Calculated properties

MgPd2In2 (space group No. 164) | DFT-r2SCAN | density: 8.03 g/cm³ | energy above competing phases: -23 meV/atom | cohesive energy: 3.56 eV/atom | states at Fermi level: 0.33 per eV per atom
Sb(SeO3)F (space group P21/m) | r2SCAN+D4 | density: 4.48 g/cm³ | energy above competing phases: 40 meV/atom
dilithium tetrafluoroberyllate (Li2BeF4) (space group No. 227) | r2SCAN+rVV10 | density: 2.89 g/cm³ | cohesive energy: 4.88 eV/atom
NiPd2Be3 (space group No. 123) | DFT-r2SCAN | density: 8.01 g/cm³ | energy above competing phases: 15 meV/atom | cohesive energy: 4.56 eV/atom | states at Fermi level: 0.28 per eV per atom
cobaltous sulfide (CoS) (space group No. 129) | DFT-PBEsol | density: 4.93 g/cm³ | states at Fermi level: 0.76 per eV per atom; vs measured: CoS (P63/mmc): density 5.45 g/cm³ (sulfur-rich CoS1+x, x = 0.04-0.13)
BeICl (space group No. 12) | r2SCAN+rVV10 | density: 3.13 g/cm³ | cohesive energy: 3.36 eV/atom
Al5AsO9 (space group No. 147) | r2SCAN+rVV10 | density: 4.01 g/cm³ | energy above competing phases: 11 meV/atom | cohesive energy: 6.18 eV/atom
ZnBe2F6 (space group C2) | DFT-r2SCAN | density: 2.96 g/cm³ | energy above competing phases: 52 meV/atom | cohesive energy: 4.74 eV/atom
hafnium carbodiimide (Hf(CN2)2) (space group No. 58) | r2SCAN+rVV10 | density: 4.18 g/cm³ | energy above competing phases: 88 meV/atom | cohesive energy: 6.50 eV/atom
Rb2MnGeCl6 (space group No. 38) | r2SCAN+rVV10 | density: 3.17 g/cm³ | cohesive energy: 3.45 eV/atom
Hg3Cl2 (space group No. 12) | r2SCAN+rVV10 | density: 8.45 g/cm³ | energy above competing phases: 22 meV/atom | cohesive energy: 1.54 eV/atom
AgAuO3 (space group No. 9) | r2SCAN+rVV10 | density: 9.26 g/cm³ | energy above competing phases: 61 meV/atom | cohesive energy: 3.25 eV/atom
Na2Ba2O (space group Fd-3m) | DFT-r2SCAN | density: 2.67 g/cm³ | cohesive energy: 2.86 eV/atom | states at Fermi level: 0.416 per eV per atom
NaAg6Te4 (space group No. 139) | r2SCAN+rVV10 | density: 7.04 g/cm³ | energy above competing phases: 55 meV/atom | cohesive energy: 2.92 eV/atom | states at Fermi level: 0.26 per eV per atom
NaIF4 (space group No. 140) | DFT-r2SCAN | density: 3.99 g/cm³ | energy above competing phases: 36 meV/atom | cohesive energy: 2.93 eV/atom
tricalcium tungstate (Ca3WO6) (space group No. 14) | DFT-r2SCAN | density: 5.17 g/cm³ | energy above competing phases: 8 meV/atom | cohesive energy: 6.19 eV/atom
geikielite (magnesium titanium trioxide) (space group No. 148) | DFT-r2SCAN | density: 3.90 g/cm³ | energy above competing phases: -20 meV/atom | cohesive energy: 6.22 eV/atom; vs measured: density 3.85 g/cm³
ThPtSi (space group No. 187) | DFT-r2SCAN | density: 11.84 g/cm³ | energy above competing phases: 19 meV/atom | cohesive energy: 6.67 eV/atom | states at Fermi level: 0.60 per eV per atom
PrPd2Hg4Tl3 (space group No. 139) | r2SCAN+rVV10 | density: 12.25 g/cm³ | energy above competing phases: 23 meV/atom | states at Fermi level: 0.37 per eV per atom
Cs4MgBr6 (space group No. 128) | DFT-r2SCAN | density: 3.70 g/cm³ | energy above competing phases: 35 meV/atom | cohesive energy: 3.07 eV/atom
trisodium niobate (Na3NbO4) (space group No. 12) | DFT-r2SCAN | density: 3.87 g/cm³ | energy above competing phases: -106 meV/atom | cohesive energy: 5.07 eV/atom; vs measured: density 3.84 g/cm³ (monoclinic)
TiTaH3 (space group No. 25) | DFT-PBEsol | density: 9.30 g/cm³ | states at Fermi level: 0.17 per eV per atom
Rb2CaH4 (space group No. 139) | DFT-r2SCAN | density: 2.41 g/cm³ | energy above competing phases: 4 meV/atom | cohesive energy: 2.28 eV/atom
HgCl2·H2O (space group P21) | r2SCAN+rVV10 | density: 4.61 g/cm³ | energy above competing phases: 34 meV/atom | cohesive energy: 2.74 eV/atom